First-principles data

At the r2SCAN+U level, orthorhombic Ca$_5$Ni$_2$O$_8$ (Immm) shows a ρ of 3.82 g/cm3 and a formation energy with respect to competing phases of 91 meV per atom.

According to DFT (r2SCAN), monoclinic MnNi$_3$CuGa (C2) has a ρ of 8.64 g/cm3, a formation energy with respect to competing phases of 115 meV per atom, a cohesive energy of the solid of 4.15 eV/atom and a DOS at E$_F$ of 0.66 per eV per atom.

Experiment gives PoO2 (Fm-3m) a density of 8.96 g/cm³. At the DFT (r2SCAN) level, cubic PoO$_2$ (Fm$\bar{3}$m) shows a ρ of 9.87 g/cm3 and a cohesive energy of the solid of 3.63 eV/atom.

At the DFT (r2SCAN) level, tetragonal ordered BaGa$_{0.5}$Al$_{1.5}$Si$_2$ (P$\bar{4}$m2) shows a ρ of 3.89 g/cm3, a formation energy with respect to competing phases of 48 meV per atom, a cohesive energy of the solid of 3.96 eV/atom and a DOS at E$_F$ of 0.23 per eV per atom.

At the r2SCAN+U level, tetragonal AgUF$_6$ (P4$_2$/mcm) shows a ρ of 5.98 g/cm3 and a formation energy with respect to competing phases of -57 meV per atom.

At the DFT (PBE) level, hexagonal CsZnSb (P6$_3$/mmc) shows a ρ of 4.70 g/cm3, a formation energy with respect to competing phases of -85 meV per atom and a cohesive energy of the solid of 1.90 eV/atom.

At the DFT (r2SCAN) level, tetragonal SrVHO$_2$ (P4/mmm) shows a ρ of 5.04 g/cm3, a formation energy with respect to competing phases of -46 meV per atom and a cohesive energy of the solid of 5.18 eV/atom.

According to DFT (PBE), tetragonal TiPdSb (P4/nmm) has a ρ of 8.16 g/cm3, a formation energy with respect to competing phases of 35 meV per atom, a cohesive energy of the solid of 4.39 eV/atom and a DOS at E$_F$ of 0.89 per eV per atom.

At the DFT (r2SCAN) level, hexagonal SrHgCd (P$\bar{6}$m2) shows a ρ of 7.65 g/cm3, a formation energy with respect to competing phases of -4 meV per atom, a cohesive energy of the solid of 1.58 eV/atom and a DOS at E$_F$ of 0.62 per eV per atom.

According to DFT (r2SCAN), Mg₂MnH₇ (Pmn2₁) has a ρ of 2.52 g/cm3, a formation energy with respect to competing phases of -8 meV per atom and a cohesive energy of the solid of 2.52 eV/atom.

According to r2SCAN+U, monoclinic LiV$_4$O$_8$ (Pm) has a ρ of 4.17 g/cm3 and a formation energy with respect to competing phases of 48 meV per atom.

According to DFT (PBE), ScAl(BO3)2 (R-3) has a ρ of 3.43 g/cm3 and a cohesive energy of the solid of 6.73 eV/atom.

According to r2SCAN+U, tetragonal Cs$_2$CoPdF$_6$ (P4/mmm) has a ρ of 5.69 g/cm3 and a formation energy with respect to competing phases of 16 meV per atom.

According to DFT (PBE), monoclinic Ni$_2$RhTe$_2$ (P2$_1$/m) has a ρ of 8.54 g/cm3, a cohesive energy of the solid of 4.18 eV/atom and a DOS at E$_F$ of 0.97 per eV per atom.

According to DFT (r2SCAN), trigonal TiBe$_2$C$_2$ (P$\bar{3}$m1) has a ρ of 3.67 g/cm3, a cohesive energy of the solid of 6.05 eV/atom and a DOS at E$_F$ of 0.081 per eV per atom.

According to DFT (r2SCAN), monoclinic ordered Na$_{0.5}$Li$_{0.5}$BO$_2$ (P2$_1$/c) has a ρ of 2.45 g/cm3, a formation energy with respect to competing phases of 29 meV per atom and a cohesive energy of the solid of 5.77 eV/atom.

According to DFT (r2SCAN), cubic Rb$_2$MgGe$_4$ (F$\bar{4}$3m) has a ρ of 3.71 g/cm3 and a cohesive energy of the solid of 2.86 eV/atom.

At the r2SCAN+rVV10 level, cubic Rb$_3$SbSe$_4$ (I$\bar{4}$3m) shows a ρ of 4.15 g/cm3, a formation energy with respect to competing phases of 11 meV per atom and a cohesive energy of the solid of 3.03 eV/atom.

At the DFT (PBE) level, monoclinic KLaGeSe$_4$ (P2$_1$) shows a ρ of 4.26 g/cm3, a formation energy with respect to competing phases of -20 meV per atom and a cohesive energy of the solid of 3.96 eV/atom.

According to DFT (r2SCAN), orthorhombic RbFeO$_2$ (P2$_1$2$_1$2$_1$) has a ρ of 4.27 g/cm3, a formation energy with respect to competing phases of -102 meV per atom and a cohesive energy of the solid of 4.56 eV/atom.

According to r2SCAN+U, trigonal NiTcF$_6$ (P$\bar{3}$1c) has a ρ of 4.69 g/cm3 and a formation energy with respect to competing phases of 8 meV per atom.

At the r2SCAN+rVV10 level, cubic Cs$_2$TlWBr$_6$ (Fm$\bar{3}$m) shows a ρ of 5.16 g/cm3 and a cohesive energy of the solid of 3.33 eV/atom.

According to DFT (r2SCAN), orthorhombic Fe$_4$BP (Pmn2$_1$) has a ρ of 7.16 g/cm3, a formation energy with respect to competing phases of 43 meV per atom, a cohesive energy of the solid of 4.95 eV/atom and a DOS at E$_F$ of 0.43 per eV per atom.

According to DFT (PBE), EuRh2Be2 (I4/mmm) has a ρ of 7.73 g/cm3, a formation energy with respect to competing phases of 36 meV per atom, a cohesive energy of the solid of 4.65 eV/atom and a DOS at E$_F$ of 1.31 per eV per atom.